Simulation summary

## Al (Fm3̄m), unsupported (111) film with a thickness of 1.15 nm, made, 5 layers of atoms, upper face decorated with ordered hydrogen adatoms at an areal density of 7.3 nm⁻²
PBEsol on rescaled r2SCAN geometries results
remark: not checked against measurements
hydrogen adsorption energy ΔE_ads per adatom (referenced to ½ H₂, negative if favorable, without zero-point correction): 0.13 eV

## Cu (Fm3̄m), unsupported (111) film with a thickness of 3.1 nm, made, 15 layers of atoms, upper face decorated with ordered hydrogen adatoms at an areal density of 9 nm⁻²
DFT (r2SCAN) results
remark: not checked against measurements
hydrogen adsorption energy ΔE_ads per adatom (referenced to ½ H₂, negative if favorable, without zero-point correction): -0.29 eV

## MoP (P6̄m2), unsupported (0001) film with a thickness of 1.11 nm, made, 7-atomic-layer slab, Mo termination on both surfaces, ordered H overlayer adsorbed on the upper one at a coverage of 5.5 atoms/nm²
PBEsol on rescaled r2SCAN geometries results
remark: not checked against measurements
hydrogen adsorption energy ΔE_ads per adatom (referenced to ½ H₂, negative if favorable, without zero-point correction): -0.99 eV

## NiSi2 (Fm-3m), free-standing 0.62 nm thick (111) film, 6 atomic layers, both faces Si-terminated and cut 0.78 Å above the next Ni layer, with 8 H atoms/nm² adsorbed in an ordered layer on the top face
PBEsol on rescaled r2SCAN geometries results
remark: not checked against measurements
hydrogen adsorption energy ΔE_ads per adatom (referenced to ½ H₂, negative if favorable, without zero-point correction): -0.18 eV

## Al₃Sc (Pm3̄m), unsupported (100) film with a thickness of 1.02 nm, made, 5-atomic-layer slab, Al termination on both surfaces, ordered H overlayer adsorbed on the upper one at a coverage of 6 atoms/nm²
DFT (r2SCAN) results
remark: not checked against measurements
hydrogen adsorption energy ΔE_ads per adatom (referenced to ½ H₂, negative if favorable, without zero-point correction): -0.02 eV

## Ir (Fm3̄m), unsupported (100) film with a thickness of 0.77 nm, made, 4 layers of atoms, upper face decorated with ordered hydrogen adatoms at an areal density of 6.7 nm⁻²
RPBE on rescaled r2SCAN geometries results
remark: not checked against measurements
hydrogen adsorption energy ΔE_ads per adatom (referenced to ½ H₂, negative if favorable, without zero-point correction): -0.58 eV

## NiSi (Pnma), unsupported (001) film with a thickness of 0.84 nm, made, 12 atomic layers thick, terminated on each side by Si 0.59 Å above the next Ni plane before relaxation, ordered top-side H adsorption at 5.9×10¹⁴ atoms/cm²
DFT (r2SCAN) results
remark: not checked against measurements
hydrogen adsorption energy ΔE_ads per adatom (referenced to ½ H₂, negative if favorable, without zero-point correction): -0.57 eV

## CoSi₂ (Fm3̄m), unsupported (100) film with a thickness of 0.71 nm, made, 5-atomic-layer slab, Si termination on both surfaces, ordered H overlayer adsorbed on the upper one at a coverage of 7.1 atoms/nm²
DFT (r2SCAN) results
remark: not checked against measurements
hydrogen adsorption energy ΔE_ads per adatom (referenced to ½ H₂, negative if favorable, without zero-point correction): -0.64 eV

## Mo (Im-3m), free-standing 0.73 nm thick (111) film, 8 atomic layers, with 5.8 H atoms/nm² adsorbed in an ordered layer on the top face
DFT (r2SCAN) results
remark: not checked against measurements
hydrogen adsorption energy ΔE_ads per adatom (referenced to ½ H₂, negative if favorable, without zero-point correction): -0.84 eV

## TiN (Fm3̄m), unsupported (100) film with a thickness of 0.64 nm, made, 3 layers of atoms, upper face decorated with ordered hydrogen adatoms at an areal density of 5.6 nm⁻²
RPBE on rescaled r2SCAN geometries results
remark: not checked against measurements
hydrogen adsorption energy ΔE_ads per adatom (referenced to ½ H₂, negative if favorable, without zero-point correction): 0.57 eV

## WSi2 (I4/mmm), free-standing 0.68 nm thick (110) film, 3 atomic layers, with 5.6 H atoms/nm² adsorbed in an ordered layer on the top face
DFT (r2SCAN) results
remark: not checked against measurements
hydrogen adsorption energy ΔE_ads per adatom (referenced to ½ H₂, negative if favorable, without zero-point correction): -0.31 eV

## NiAl (Pm3̄m), unsupported (110) film with a thickness of 3.04 nm, made, 15 layers of atoms, upper face decorated with ordered hydrogen adatoms at an areal density of 8.6 nm⁻²
RPBE on rescaled r2SCAN geometries results
remark: not checked against measurements
hydrogen adsorption energy ΔE_ads per adatom (referenced to ½ H₂, negative if favorable, without zero-point correction): -0.16 eV

## Rh (Fm3̄m), unsupported (100) film with a thickness of 1.14 nm, made, 6 layers of atoms, upper face decorated with ordered hydrogen adatoms at an areal density of 6.9 nm⁻²
DFT (r2SCAN) results
remark: not checked against measurements
hydrogen adsorption energy ΔE_ads per adatom (referenced to ½ H₂, negative if favorable, without zero-point correction): -0.60 eV

## RuAl (Pm3̄m), unsupported (110) film with a thickness of 2.95 nm, made, 14 layers of atoms, upper face decorated with ordered hydrogen adatoms at an areal density of 7.9 nm⁻²
RPBE on rescaled r2SCAN geometries results
remark: not checked against measurements
hydrogen adsorption energy ΔE_ads per adatom (referenced to ½ H₂, negative if favorable, without zero-point correction): -0.58 eV